Calculated properties

compound; symmetry; functional; theoretical Eg,dir − Eg,fund (OT hybrid functional) [eV]
AgAsO3; C2/c; an optimally tuned hybrid (PBE-based, with a spin-orbit correction); 0.23